Calculated properties

## α-cristobalite SiO<sub>2</sub>(101) surface with a single-silanol density of 4.9 nm⁻², reaction O-H* + MoOCl4 → O-MoCl4(OH)*, cell footprint 1.63 nm²
ωB97M-V//r²SCAN+rVV10 results
remark: r2SCAN+rVV10 missed its lab check on barriers; a higher saddle may lie on the way
energy barrier with respect to the adsorbed state: 1.02 eV
ΔE‡ relative to the separated reactants: 0.05 eV